First-principles data

Crystal & Case & Method & Remark & Result \\
\hline
HF-modified a-InGaZnO₄ (3.4 HF per nm² added to the bare surface) & recoil ejection of InF from the surface, kick along the outward normal to the group InF as a whole, which has 4 In-O bonds to the surface and whose In lies 1.92 Å below the highest atom, 1.16 nm² cell at 0 K, one trajectory after a recoil of 13.99 eV, the departing fragment being the kicked atoms with any ligands that hung on them, less any that have broken away & r²SCAN molecular dynamics & a learned potential made the glass & rise of the leaving fragment at t = 119.8 fs 3.51 angstrom; rise of the leaving fragment at t = 157.3 fs 4.00 angstrom; rise of the leaving fragment at t = 196.3 fs 4.51 angstrom \\
fluorine-modified monoclinic HfO₂(1̄11) (formerly bare, O substituted by 2 F, 3.1 per nm²) & recoil ejection of HfF from the surface, kick along the outward normal to the group HfF as a whole with ligands that it shared with its neighbours, which has 4 Hf-O, 2 Hf-F and 1 F-Hf bonds to the surface and whose Hf lies 1.78 Å below the highest atom, 1.31 nm² cell at 0 K, one trajectory after a recoil of 16.55 eV, the departing fragment being the kicked atoms with any ligands that hung on them, less any that have broken away & r²SCAN molecular dynamics & may be off, as the trajectory didn't conserve energy well & rise of the leaving fragment at t = 14.38 fs 0.56 angstrom; rise of the leaving fragment at t = 26.82 fs 1.00 angstrom; rise of the leaving fragment at t = 43.66 fs 1.51 angstrom; rise of the leaving fragment at t = 63.08 fs 2.00 angstrom; rise of the leaving fragment at t = 88.12 fs 2.52 angstrom; rise of the leaving fragment at t = 116.91 fs 3.03 angstrom \\
fluorinated α-Al₂O₃ (0001) with terminal and bridging F coverages of 5.1 and 5.1 nm⁻² & recoil ejection of AlF from the surface, kick along the outward normal to the group AlF as a whole with ligands that it shared with its neighbours, which has 5 Al-O and 2 F-Al bonds to the surface and whose Al lies 3.24 Å below the highest atom, 1.37 nm² cell at 0 K, one trajectory after a recoil of 33.07 eV, the departing fragment being the kicked atoms with any ligands that hung on them, less any that have broken away & r²SCAN molecular dynamics & - & rise of the leaving fragment at t = 37.67 fs 3.55 angstrom; rise of the leaving fragment at t = 44.59 fs 4.02 angstrom; rise of the leaving fragment at t = 53.11 fs 4.51 angstrom; rise of the leaving fragment at t = 64.49 fs 5.04 angstrom; rise of the leaving fragment at t = 78.71 fs 5.53 angstrom; rise of the leaving fragment at t = 97.52 fs 6.01 angstrom \\
β-Si3N4(0001) with 6.0 NH2 and 6.0 NH per nm², then modified (added HCl: 0.7 per nm²) & recoil ejection of Si(NH3) from the surface, kick along the outward normal to the group Si(NH3) as a whole, which has 3 Si-N bonds to the surface and whose Si lies 2.70 Å below the highest atom, 1.50 nm² cell at 0 K, one trajectory after a recoil of 33.18 eV, the departing fragment being the kicked atoms with any ligands that hung on them, less any that have broken away & r²SCAN molecular dynamics & - & rise of the leaving fragment at t = 4.5 fs 0.53 angstrom; rise of the leaving fragment at t = 9 fs 1.02 angstrom; rise of the leaving fragment at t = 14.26 fs 1.55 angstrom; rise of the leaving fragment at t = 19.35 fs 2.02 angstrom; rise of the leaving fragment at t = 25.39 fs 2.54 angstrom; rise of the leaving fragment at t = 31.32 fs 3.02 angstrom \\